Calculated properties

We ran PBEsol on rescaled r2SCAN geometries on (111) cleavage through a layer of interstitial He in cubic Ir (space group #225) (3.91 He atoms/nm² (1 per 4 primitive surface cells), charge-neutral supercell, cleaved between atomic layers 2.22 Å apart) (remark: not checked against measurements) and found that its rigid ΔW_sep per He atom (doped minus pure crystal) is -3.49 eV, its ideal cleavage strength (rigid separation, estimated at the opening where the r2SCAN stress peaks) is 25.3 GPa and its relative shift of the maximum traction from the pure-crystal value, estimated at the opening of maximum traction in r2SCAN is -43.4 %.